rev-vdW-DF2//r2SCAN+rVV10 gives the reaction Hf(NO3)4 → HfN4O12* (with its ring open) at a full inhibitor layer of aniline (bound by aniline → C6H6N* + ½ H2; 5.4 per nm²) on Cu(111) (clean surface) (simulation cell cross-section 1.48 nm²) (remark: not checked against measurements; a surface atom is drawn up, over an unknown barrier) a reaction energy (from the separated reactants to the adsorbed products) of 0.11 eV.

scalar-relativistic MP2 predicts that the Mo–I pair (neutral atoms, isolated) (lowest electronic state obtained, classical binary collision, repulsive part of the potential only, energy in the centre-of-mass frame) (remark: not checked against measurements) has a momentum-transfer cross section (at 100 eV) of 5.64 Å², a momentum-transfer cross section (at 300 eV) of 3.55 Å², a momentum-transfer cross section (at 1000 eV) of 1.94 Å² and a momentum-transfer cross section (at 3000 eV) of 1.05 Å².

RPBE//rev-vdW-DF2 predicts that the conversion of surface-bound Me-amd and CH3OH into surface-bound HMe-amd and CH3O on rhodium (111) (HMe-amd: N,N'-dimethylacetamidine, Me-amd: N,N'-dimethylacetamidinate) has an activation barrier from the separately adsorbed reactants of 0.66 eV.

HSE06 on r2SCAN geometries gives an O atom (neighbours Ga at 1.85 Å (which has 4 O), Zn at 1.93 Å (4 O), Zn at 1.96 Å (4 O); 2.81 Å from the defect) at interstitial H (charge -1; as H on metal; nearest metals Ga at 1.6 Å, Ga at 2.3 Å, Zn at 2.6 Å, Zn at 3.1 Å and Zn at 3.3 Å) in amorphous In-Ga-Zn oxide (In:Ga:Zn = 1:3:6) (remark: such values missed their lab check; a learned potential made the glass; usually not the lowest form at this charge) a quadrupole coupling C_Q of ¹⁷O of 2.95 MHz and a field-gradient asymmetry η of 0.22.

scalar-relativistic CCSD(T) predicts that the Mo–Ru pair (neutral atoms, isolated) (state: lowest found, energy reference: free atoms) (remark: not checked against measurements; less sure, as one determinant describes the pair poorly) has an interaction energy (1.1 Å apart) of 106.5 eV, an interaction energy (1.4 Å apart) of 18.40 eV, an interaction energy (1.5 Å apart) of 8.262 eV, an interaction energy (1.6 Å apart) of 2.352 eV, an interaction energy (1.8 Å apart) of -2.513 eV and an interaction energy (2 Å apart) of -3.218 eV.

scalar-relativistic Hartree-Fock predicts that the Si–K pair (neutral atoms, isolated) (lowest state found, head-on (180° c.m. scattering), c.m. energies) (remark: not checked against measurements) has a distance of closest approach (at 1 eV) of 2.266 Å, a distance of closest approach (at 3 eV) of 2.049 Å, a distance of closest approach (at 10 eV) of 1.607 Å, a distance of closest approach (at 30 eV) of 1.272 Å, a distance of closest approach (at 100 eV) of 0.962 Å and a distance of closest approach (at 300 eV) of 0.664 Å.

HSE06 on r2SCAN geometries (VASP) gives Al_In at the (111) intrinsic stacking fault in indium(III) arsenide (F-43m) (defect charge 0, its bulk site taken as zero) (remark: not checked against measurements) a site energy (0.4 Å from the fault's middle towards the cation face, in hexagonal stacking) of 0.008 eV, a site energy (3.1 Å from the fault's middle towards the anion face, in hexagonal stacking) of 0.011 eV and a site energy (4.0 Å from the fault's middle towards the cation face, in cubic stacking) of -0.005 eV.

RPBE + a Boltzmann size-effect model gives Heusler LuCu2In (Fm-3m) (orientation-averaged, single crystal, diffuse surface scattering (p = 0)) (remark: not checked against measurements; its bulk resistivity comes from a calculation that missed its lab check) a thin-film resistivity at 295 K (5 nm thick) of 28.8 μΩ cm, a thin-film resistivity at 295 K (10 nm thick) of 21.9 μΩ cm, a thin-film resistivity at 295 K (20 nm thick) of 18.3 μΩ cm and a thin-film resistivity at 295 K (50 nm thick) of 16.2 μΩ cm.

r2SCAN-D4//ωB97X-D3(BJ) gives the gas-phase dissociative ionization e⁻ + Ta(NtBu)Br2 → Ta(NtBu)Br⁺ + Br + 2 e⁻ (remark: not checked against measurements) a thermochemical threshold energy at 0 K of 11.53 eV.

r²SCAN gives an O atom (bonded to 1 In, 1 Ga and 2 Zn; 3.74 Å from the defect) at interstitial H (charge -1; as a hydroxyl; nearest metals Zn at 2.6 Å, In at 2.6 Å, In at 2.7 Å, Ga at 2.8 Å and Ga at 3.1 Å) in amorphous InGaZnO_x (In/Ga/Zn molar ratio 4/2/3) (remark: such values missed their lab check; a learned potential made the glass; it may ionize in a larger cell; metals trap two of the electrons, and in HSE06 such forms are almost never as stable as charge +1) a quadrupole coupling C_Q of ¹⁷O of -1.52 MHz and a field-gradient asymmetry η of 0.71.

r2SCAN+rVV10 gives hydroxylated β-Ga2O3(010), with 5.8 terminal OH and 5.8 bridging OH per nm², after replacing 2.9 OH per nm² by Br (1.37 nm² cell) (remark: from a provisional projection) a mean ICOHP of the intact back bonds to O before the modification (surface Ga bonded to 1 Br of the added atoms) of -4.82 eV and a mean ICOHP of the intact back bonds to O after the modification (surface Ga bonded to 1 Br of the added atoms) of -4.75 eV.

r²SCAN predicts that a Ga atom (bonded to 5 O; to 4 O without the defect; 2.70 Å from the defect) at interstitial H (charge +1; as a hydroxyl; nearest metals Zn at 2.2 Å, Zn at 2.4 Å, In at 2.5 Å, Ga at 2.7 Å and Ga at 2.8 Å) in non-crystalline InGaZnO4 (remark: such values missed their lab check; a learned potential made the glass) has a quadrupole coupling C_Q of ⁷¹Ga of -9.8 MHz and a field-gradient asymmetry η of 0.87.